We ran r2SCAN ΔSCF on r2SCAN+rVV10 geometries on a surface Zn atom (bonded to 2 O and F, and to F of the adsorbate; 2.7 Å below the adsorbate-free surface's top heavy atom) beside reacted F2 (split into 2 × F (on Zn)) on fluorinated wurtzite ZnO(10-10), with 11.9 F per nm² (coverage 0.75 per nm²) (remark: its lab check passed, but had no case like this; the surface is metastable, as it has a lower form; other products may be lower) and found that its Zn 2p3/2 core-level shift with respect to the substrate line is 0.89 eV, its Zn 2p3/2 core-level shift excluding final-state screening, relative to the same line of the substrate is 0.36 eV and its Zn 2p3/2 final-state shift vs. the substrate line is 0.53 eV.